Computed values

* trigonal ThSiBr in P-3m1: HSE calculated band gap with spin-orbit coupling 0.00 eV
* tetragonal Al3Pt4Y2Ge in P-4m2: r²SCAN calculated band gap with spin-orbit coupling 0.00 eV
* rhombohedral ordered In2Sn0.5Ge0.5S4 in R3m: HSE calculated band gap with spin-orbit coupling 0.00 eV
* orthorhombic Ir3MgCa3 in Cmcm: r²SCAN calculated band gap with spin-orbit coupling 0.00 eV
* orthorhombic Rh5CaSb2 in Immm: r²SCAN calculated band gap with spin-orbit coupling 0.00 eV
* cubic PdRhTa6 in Pm-3: r²SCAN calculated band gap with spin-orbit coupling 0.00 eV
* monoclinic BiAuSb2 in C2/m: HSE calculated band gap with spin-orbit coupling 0.00 eV
* rhombohedral ScY3Na4S8 in R-3m: HSE calculated band gap with spin-orbit coupling 3.01 eV
* orthorhombic BiAg3 in Pmmn: HSE calculated band gap with spin-orbit coupling 0.00 eV
* tetragonal GaIrZr4 in P4/mcc: r²SCAN calculated band gap with spin-orbit coupling 0.00 eV
* orthorhombic ZrPa2CoS5 in Cmc21: r²SCAN calculated band gap with spin-orbit coupling 0.00 eV
* cubic Ce4Sb3 in I-43d: r2SCAN+rVV10 calculated band gap with spin-orbit coupling 0.00 eV; vs measured: band gap = 0 eV (Th3P4 type, a metal, no gap)